Calculated properties

Formula	Case	Theory	TS bond length of the new H-F bond [angstrom]	TS bond length of the new W-O bond [angstrom]	TS bond length of the scissile O-H bond [angstrom]	TS bond length of the scissile W-F bond [angstrom]
(101) face of α-cristobalite (SiO2) bearing 4.9 single silanols (≡Si–OH) per square nanometre	reaction O-WF5* + HCOOH → O-WF4(O2CH)* + HF (co-reactant's ligand exchange; following O-H* + WF6 → O-WF5* + HF; the grafted W is bonded to one O of the surface), A_cell = 1.63 nm²	r2SCAN+rVV10	1.01	2.02	1.42	2.75